crystal, symmetry, method, lowest optical phonon frequency at Γ (imaginary shown as negative) [cm⁻¹]
ordered Zr0.5Ti0.5Te2, P2/m, HSE06+D3(BJ), 62.20